DFT results

Calculations on trigonal calcium magnesium manganese fluoride CaMgMnF6 (space group #163) with r2SCAN+U yield a magnetization M of 0.00 Bohr magnetons per atom.
With r²SCAN, we obtain for monoclinic palladium tin telluride Pd3Sn2Te2 (space group #14) a (ρλ)_max (worst transport axis) of 37.6 ×10⁻¹⁶ Ω m².
Calculations on Li2Ni2PdO6 (space group C2/m) with r2SCAN+U shifted to the HSE06 gap yield an index of refraction at 589 nm for light polarized 8° from the c-axis of 2.31, a refractive index at 589 nm nearly parallel to a* of 2.71 and a nb(589 nm) of 2.83.
Calculations on monoclinic intermetallic TiPd2CuAu (space group #11) with r²SCAN yield a density of states at the Fermi level with spin-orbit coupling of 0.59 per eV per atom.